Calculated properties

| formula | case | theory | remark | result |
|---|---|---|---|---|
| gaseous MoO2(Me-amd)2 | name: bis(N,N'-dimethylacetamidinato)dioxomolybdenum | ωB97X-D3(BJ) | - | maximum N-Mo-O angle 152 °; O-Mo-O bond angle 108 ° |
| gaseous MoO(Me-amd)2⁻ | doublet, anion of: bis(N,N'-dimethylacetamidinato)oxomolybdenum | ωB97X-D3(BJ) | the ion is at best metastable | maximum N-Mo-O angle 119 ° |
| gaseous Mo(NtBu)2(OH)2⁻ | doublet, anion of: bis(tert-butylimido)dihydroxomolybdenum | ωB97X-D3(BJ) | - | maximum N-Mo-O angle 115 °; O-Mo-O bond angle 83 ° |